DFT results

NbWS4 (space group No. 187) was studied in LDA+SOC, where its theoretical VBM–CBM gap equals 0.0 eV.
Within DFT-PBE, Sr2SnTiO6 (space group No. 25) is found to have a mean atomic volume of 13 Å^3/atom.
Within DFT (r2SCAN), WCS (space group C2/m) (at 5 GPa) is found to have a unit-cell parameter a of 8.297 angstrom, a length of lattice vector b of 3.072 angstrom, a cell length c of 6.477 angstrom, a calculated density of 10.84 g/cm3, an average nearest-neighbor distance of 2.061 angstrom and a minimum first-shell distance around W of 2.179 angstrom.
CrNbCN (space group No. 160) (keeping the TiNbCN lattice) was studied in DFT-PBE, where its average nearest-neighbor distance equals 2.110 angstrom and its avg. NN distance at the Cr site (6 neighbors) equals 2.173 angstrom.
rhenium (space group No. 194) (uniaxially strained by +3% along [0001], zero transverse strain) was studied in DFT-PBEsol (remark: without LO-TO splitting), where its highest optical phonon frequency at Γ equals 155 cm^-1.
Zr11VO24 (space group No. 25) was studied in DFT-PBE, where its formation enthalpy equals -3.3 eV atom⁻¹.
Within DFT-PBEsol, L11 NiCu is found to have a mean atomic volume of 11 Å^3/atom.
Within r²SCAN+D3(BJ), TaPtS4 (space group P2/m) (at 1 GPa) is found to have a distance from Pt to its farthest first-shell neighbor of 2.420 angstrom and a change in cell volume of -2.591 %.
Within hybrid DFT (HSE06), a sheet of WS2 (+3% biaxial strain in its plane) is found to have a theoretical lowest direct bandgap of 2.063 eV.
Within DFT (LDA), BiSbSe3 (space group No. 160) (remark: without LO-TO splitting) is found to have a highest optical phonon frequency at Γ of 195 cm^-1.
Within DFT-PBE, BaCaZr2O6 (space group P4/mmm) is found to have a unit-cell parameter a of 4.187 angstrom, a cell length c of 8.370 angstrom, a calculated density of 5.159 g/cm3 and an average nearest-neighbor distance of 2.250 angstrom.
Within rev-vdW-DF2, ordered GeS0.5Se0.5 (space group No. 11) (+1.5% [010] uniaxial strain) is found to have a CBM effective mass of 0.26 m_0.
Within DFT-PBE, PbSn4Se5 (space group No. 139) is found to have a formation enthalpy of -0.5 eV atom⁻¹.
Within PBE+D3(BJ), HfTiN2Cl2 (space group No. 25) is found to have a Voigt–Reuss–Hill shear modulus of 34.31 GPa, a Young's modulus E in the Hill approximation of 82.39 GPa and a polycrystalline Poisson's ratio ν (Hill average) of 0.201.
Within DFT-PBE, Sn3CdO4 (space group No. 12) is found to have a CBM effective mass of 0.50 m_0.
WMo3S8 (space group Imm2) was studied in r²SCAN+D3(BJ) (remark: doubtful), where its CBM effective mass equals 0.62 m_0.